Calculated properties

RhCuAl2 (space group P63mc) was studied in HSE06 (remark: without LO-TO splitting), where its highest optical phonon frequency at Γ equals 366 cm-1.